[rSCAN] tetragonal CaMgF₄ (No. 123) (remark: doubtful: it includes the strain energy of another functional's geometry): alloy formation enthalpy from the Fm3̄m parent compounds CaF₂ and MgF₂ = 47.23 meV per atom